crystal	space group	method	DOS within ~0.4 eV of EF [states/eV per atom]	spin polarization around the Fermi energy [%]	maximum atom-resolved spin moment [μ_B]	relative energy vs. Cmmm ordering [meV per atom]
copper nickel oxide (CuNi2O3)	I4/mmm	PBE	0.581	15.15	1.369	-21.03